Simulation summary

We ran PBE+D3 on zinc-blende AlSb (remark: doubtful: the k-points may have missed a band edge, or a crossing of bands) and found that its calculated band gap is 1.2 eV. Experiment gives it a band gap of 1.58 eV (sphalerite, 300 K, indirect).
When a sheet of InS is calculated with MACE-MPA-0 (machine-learned potential), the lowest optical phonon at the zone centre (negative if imaginary) is 47.93 cm⁻¹.
When Mo4SSe3Te4 (space group Pm, No. 6) (-1.6% uniaxial strain along [010]) is calculated with rev-vdW-DF2, the volume is 22 Å³ per atom.
When a freestanding sheet of zirconium platinum selenide ZrPtSe4 is calculated with r2SCAN, the electron affinity is 5.0 eV.
We ran PET-MAD-S 1.6 (machine-learned potential) on ScZn2Te3F (space group P-6m2, No. 187) and found that its lowest optical phonon at the zone centre (negative if imaginary) is 42.14 cm⁻¹.
We ran LDA on the yttrium tantalum selenide YTaSe4 (space group P-4m2, No. 115) (remark: doubtful) and found that its density of states within about 0.2 eV of the Fermi level is 0.187 states/eV per atom.
We ran PBE on intermetallic MnFePtNi5 (space group Amm2, No. 38) and found that its lattice constant a is 3.618 Å, its lattice constant b is 7.272 Å, its lattice constant c is 7.278 Å, its density is 10.39 g/cm³ and its mean distance to the nearest neighbour is 2.507 Å.
We ran r2SCAN on Pd8Ge3Si (space group P-6m2, No. 187) and found that its density of states within about 0.4 eV of the Fermi level is 0.425 states/eV per atom.